When Ba<sub>3</sub>CuNb<sub>2</sub>O<sub>9</sub> (C2/m, #12) is calculated with r2SCAN meta-GGA (remark: elastically unstable), the 11 component of the elastic stiffness tensor in Voigt notation is 280 GPa, the 12 component of the elastic stiffness tensor in Voigt notation is 88.0 GPa, the 13 component of the elastic stiffness tensor in Voigt notation is 88.0 GPa, the 22 component of the elastic stiffness tensor in Voigt notation is 236 GPa, the 23 component of the elastic stiffness tensor in Voigt notation is 77.1 GPa and the 33 component of the elastic stiffness tensor in Voigt notation is 272 GPa.
We ran r2SCAN meta-GGA on Sc4Ru2PdSn (R-3m) and found that its per-atom electron population of the occupied Sn(5s) states is 1.4, its Sn 5s-band center vs. E<sub>F</sub> (occupied states) is -8.35 eV, its per-atom electron population of the occupied Sn(5p) states is 3.2 and its Sn 5p-band center vs. E<sub>F</sub> (occupied states) is -3.16 eV.
We ran r2SCAN meta-GGA on Ti4V3Co5 (Amm2) and found that its V/N is 12.9 Å³/atom.
We ran r2SCAN meta-GGA on Mg4PtAg (C2/m) and found that its V/N is 18.3 Å³/atom.
We ran r2SCAN meta-GGA on LuCuAs<sub>2</sub> (P4/nmm, #129) and found that its maximum ρλ over the transport axes is 217 ×10⁻¹⁶ Ω m².
When Hf<sub>3</sub>InB (Pm-3m, #221) is calculated with r2SCAN meta-GGA, the ε″ (interband, 3 eV) is 34 and the ε″ (interband, 5 eV) is 7.2.
When ScMnB<sub>4</sub> (Pbam, #55) is calculated with r2SCAN meta-GGA, the maximum ρλ over the transport axes is 26.6 ×10⁻¹⁶ Ω m².
We ran r2SCAN meta-GGA on TiCoRhSi (F-43m, #216) and found that its L* (CIELAB colour) is 76, its CIELAB a* (+ red, − green) is -3, its yellowness (b*) is -3 and its metric chroma C*<sub>ab</sub> is 4.
We ran HSE06 hybrid DFT on Ni<sub>2</sub>CoTe<sub>4</sub> (Imma, #74) and found that its calculated band-gap energy is 0.00 eV.
We ran r2SCAN meta-GGA on La<sub>2</sub>Mg<sub>6</sub>Sn<sub>3</sub> (P-62m, #189) and found that its maximum ρλ over the transport axes is 85.0 ×10⁻¹⁶ Ω m².
We ran r2SCAN meta-GGA on monoclinic SiP<sub>2</sub>O<sub>7</sub> (P2<sub>1</sub>/c, #14) and found that its effective electron mass in the b direction is 0.49 m_0, its effective mass of electrons at an angle of 7° to the crystallographic c axis is 0.54 m_0 and its m<sub>e</sub>* (7° from a*) is 0.56 m_0.
When Hf<sub>4</sub>SnC<sub>2</sub>Bi (P-6m2, #187) is calculated with r2SCAN meta-GGA, the density of states at the Fermi level is 0.38 per eV per atom.